DFT results

A C atom (in C12H10Co2O6; bonded to 3 H and C; one of 3 alike) of reacted dicobalt hexacarbonyl tert-butylacetylene (rearranged) on bare Al(111) (coverage 0.91 per nm²) was studied in r2SCAN on r2SCAN+rVV10 geometries (remark: other products may be lower), where its Q_Bader of C (ground state) equals 0.02 e and its max–min spread in initial-state C 1s chemical shifts among like atoms equals 0.08 eV.
near-interfacial Cl_i defect in an a-Al2O3/a-InGa3Zn2O8 stack (1.3 Å into amorphous InGa3Zn2O8 from interface 2, bonded to 1 Ga + 1 In + 1 Zn at charge +1 and to 1 Ga + 1 Zn at charge -1) was studied in DFT (r2SCAN) (remark: one site in one model; a metastable level in HSE06; the glass itself may hold the carrier; includes a wider rearrangement of the stack; involves a charge at which the stack's own anions bond to each other; the defect moves or rebonds away from this site; not converged with the cell's size; the same calculation in HSE06 missed its lab check), where its +1/0 trap level above the valence band edge of amorphous InGa3Zn2O8 equals 1.03 eV.